Q: What does r2SCAN on HSE06 geometries give for N at the O position neighboring Li at the Zn position (NO–LiZn) in indium gallium zinc oxide (InGaZnO₄) [P2/m] (Ga and Zn ordered in rows, charge -1, spin 1/2, on the O site with 2 Ga and 2 Zn at a mean 2.03 Å, about Cs symmetry, nucleus: In with 6 O at 2.15 to 2.22 Å, 3.14 Å from the atom with the most spin) (remark: the isotropic part lacks core polarization)?
A: The ¹¹⁵In isotropic hyperfine constant is -34.9 MHz and the ¹¹⁵In anisotropic HF coupling A_aniso (A∥ = A_iso + 2A_aniso) is -0.44 MHz.

Task: estimate the DD-PBE0 on HSE06 geometries result for Fe on Ti's site in anatase TiO2 [I41/amd] (charge -2, spin 2, about D2d symmetry, nucleus: Ti with 6 O at 1.83 to 2.00 Å, 3.75 Å from the atom with the most spin, mean of 4 alike) (remark: not checked against measurements).
Answer: C_Q(⁴⁷Ti) -24.7 MHz

Task: estimate the scalar-relativistic CCSD(T) result for the Rh + Cs system (two neutral atoms in free space) (lowest electronic state found, head-on collision, by centre-of-mass energy) (remark: not checked against measurements).
Answer: distance of closest approach at 3000 eV 0.522 Å

Q: What does ωB97M-V//r2SCAN+rVV10 give for the reaction O-H* + MoO2Cl2 → O-MoO2Cl* + HCl at a full inhibitor layer of acetylacetone (enol) (bound by Hacac + OH* → C5H7O2* + H2O; 3.0 per nm²), less one molecule per cell, on hydroxylated monoclinic ZrO2(-111), with 4.5 bridging OH per nm² (1.33 nm² cell) (remark: not checked against measurements; from a constrained structure, not a true saddle; the reference layer relaxed to a lower form)?
A: The transition-state energy relative to the separated reactants is -1.79 eV and the ΔE_TS, inhibited minus uninhibited surface, each at its best site is 0.36 eV.

Task: estimate the ωB97M-V//ωB97X-D3(BJ) result for the gas-phase dissociative electron attachment e⁻ + Hnacnac → nacnac + H⁻ (parent molecule: N,N'-dimethyl-2,4-pentanediimine (enamine), nacnac: the neutral radical of the N,N'-dimethyl-2,4-pentanediiminato ligand) (remark: not checked against measurements).
Answer: reaction threshold energy from thermochemistry at 0 K 3.10 eV

Q: What does harmonic transition-state theory on optB88-vdW//rev-vdW-DF2 give for the reaction CH3C(CH2)NH2* → CH2C(CH2)NH2* + H* on Mo/N-terminated β-Mo2N(001) (remark: the same calculation in rev-vdW-DF2 missed its lab check on barriers; the program warned about an electronic state)?
A: The log10 of the backward rate constant in site⁻¹ s⁻¹ at 300 °C and unit coverages is 4.9.

Q: What does scalar-relativistic r2SCAN give for the K + Ca system (two neutral atoms in free space) (lowest electronic state found, relative to the separate atoms) (remark: not checked against measurements)?
A: The interaction energy at a separation of 0.5 Å is 863.1 eV, the interaction energy at a separation of 0.6 Å is 526.7 eV, the interaction energy at a separation of 0.7 Å is 338.2 eV, the interaction energy at a separation of 0.8 Å is 213.4 eV, the interaction energy at a separation of 0.9 Å is 136.7 eV and the interaction energy at a separation of 1 Å is 93.29 eV.

Q: What does PBEsol give for polar orthorhombic (Pca21) Hf₀.₅Zr₀.₅O₂ with Dy on 6.25% of the cation sites and compensating vacancies on 1.56% of the O sites (stress-free, one quasi-random Hf15Zr15Dy2O63 cell, uniform polarization reversal with the polar and spacer layers swapping roles) (remark: the same calculation in r2SCAN+rVV10 missed its lab check; real films switch at far lower fields)?
A: The homogeneous-switching coercive field from the path's steepest slope, forward is 10.1 MV/cm and the intrinsic coercive field from max. dE/dP along the path, backward switching is 8.2 MV/cm.

Q: What does ωB97M-V/C-PCM//B3LYP-D4 give for the aqueous cleavage of the Ta-O bond of TaO(OH)2-OTaO(OH)2 (a cluster model of Ta2O5) by H2SO4 (3 further explicit waters, etchant at 1 mol/L, its parts already together, a path on which the metal first binds the new group) (remark: this method missed its lab check; includes the metal's uptake of water; the metal may hold too few waters; forms with a further bridge, which can be much lower, were left out)?
A: The G_rel of the reactant complex (RC) at 25 °C, with the infinitely separated reactants set to zero is -122.7 kJ/mol, the ΔG‡(TS1) vs. separated reactants (Ta–O formation + H transfer, 25 °C) is -141.9 kJ/mol, the Gibbs energy change at 25 °C from the separated reactants to the first intermediate (bond uncleaved, metal bearing a new group other than water) is -196.0 kJ/mol, the free energy of the hydrogen-transfer transition state TS2 with respect to the isolated reactants at 25 °C is -157.8 kJ/mol, the G_rel of intermediate 2 after coordination of a new non-water ligand to the metal and before bond cleavage (25 °C, reference: separated reactants) is -164.5 kJ/mol and the third-intermediate free energy relative to infinitely separated reactants (non-water ligand added to the metal, bond still intact, T = 25 °C) is -120.2 kJ/mol.

Q: What does HSE06-D3(BJ)//r2SCAN+rVV10 give for the reaction Si-H* + SiMe3(NMe2) → Si-SiMe3* + HNMe2 (ligand exchange on a hydrogen-ended surface) on H-capped Si(111) surface, one H per top-layer Si atom (1.15 nm² cell) (remark: not checked against measurements)?
A: The ΔE_ads before reaction (negative if bound) is -0.51 eV, the reaction energy from separated reactants to separated products is -0.10 eV, the energy change from separated reactants to products still adsorbed on the surface is -0.47 eV and the desorption energy of the gaseous product is 0.37 eV.

Task: estimate the a collision-limit estimate on ωB97M-V//PBE0-D3(BJ) result for the gas-phase reaction Ca(NH2)2 → Ca(NH2) + NH2 (remark: not checked against measurements).
Answer: log10 of an upper bound on the high-pressure rate constant in s⁻¹ at 200 °C -19.4, log10 of an upper bound on the high-pressure rate constant in s⁻¹ at 300 °C -13.1 and log10 of an upper bound on the high-pressure rate constant in s⁻¹ at 400 °C -8.7

Task: estimate the B2GP-PLYP-D3(BJ)//ωB97X-D3(BJ) result for the gas-phase dissociative ionization e⁻ + Sn(NMe2)4 → Sn(NMe2)3⁺ + NMe2 + 2 e⁻ (remark: not checked against measurements).
Answer: reaction threshold energy from thermochemistry at 0 K 8.62 eV

Q: What does ωB97M-V//ωB97X-D3(BJ) give for gas-phase fragmentation of the SnH₂(NH₂)⁻ anion to SnH(NH₂)⁻ and atomic hydrogen (remark: not checked against measurements)?
A: The E_diss at 0 K is 2.77 eV.

Q: What does PBEsol give for O-deficient, Ca-doped monoclinic Hf₀.₂₅Zr₀.₇₅O₂ (P21/c), 3.12% of cation sites holding Ca and 1.56% of O sites empty for charge neutrality (stress-free, one quasi-random Zr24Hf7CaO63 cell) (remark: not checked against measurements)?
A: The minimum pseudocubic lattice parameter is 5.134 Å, the median of the three pseudocubic lattice parameters is 5.203 Å and the longest pseudocubic lattice constant is 5.304 Å.

Task: estimate the LAK with a full core hole on r2SCAN geometries result for the O atom (of those within 4 Å) whose 1s level changes most at an O vacancy (charge +2) in amorphous phase of In-Ga-Zn-O with 2:1:2 cation stoichiometry (remark: such values missed their lab check; a learned potential made the glass; some sites include a lasting rearrangement of the glass).
Answer: maximum over 16 sites of the intensity-weighted mean energy of the O K-edge absorption in the 528–548 eV range, with 1 eV broadening and calibration to the measured ZnO peak 538.71 eV, dispersion (1 s.d.) of oxygen K-edge X-ray absorption centroids across 16 sites 0.22 eV, O K-edge XAS onset shift vs. the same atom without the defect (mean of 16 sites) -0.32 eV, ΔE_onset (O K-edge XAS, same atom with defect minus without, min over 16 sites) -1.38 eV, O K-edge XANES onset shift vs. the same atom without the defect (max of 16 sites) 0.14 eV and SD (1σ) of the shift in O K-edge XANES onset energy over 16 sites 0.43 eV

Q: What does r2SCAN ΔSCF on HSE06 geometries give for an O atom (bonded to 1 Si at 1.61 Å and 1 Al at 1.72 Å with an angle of 122°; 4.0 Å from the defect's centre; 0.8 Å into the amorphous SiO2 from the interface) at interstitial H (charge -1; 0.3 Å into the amorphous SiO2 from the interface) in a stack of amorphous SiO₂ with an amorphous Al₂O₃ overlayer (remark: atoms' shifts narrowly missed their lab check; one small model of the interface; includes a wider rearrangement of the stack; atoms move off their sites; includes this model's interface dipole; not converged with the cell's size)?
A: The ΔE_B(O 1s) referenced to the average line position inside the a-Al₂O₃ layer without the defect is -1.12 eV.